Simulation summary

r2SCAN ΔSCF on r2SCAN+rVV10 geometries predicts that an O atom (bonded to H and C, and to 2 Mo of the surface) of intact adsorbed tBuOH on clean Mo(110) (surface concentration Γ = 0.89 nm⁻²) (remark: not checked against measurements) has a core-level O 1s binding-energy shift (relative to O bonded to H and C in gaseous tBuOH, after adding the adsorbate-free surface's work function) of -0.23 eV, an initial-state part of the O 1s shift (relative to O bonded to H and C in gaseous tBuOH, after adding the adsorbate-free surface's work function) of 3.28 eV and a final-state (screening) part of the O 1s shift (relative to O bonded to H and C in gaseous tBuOH, after adding the adsorbate-free surface's work function) of -3.51 eV.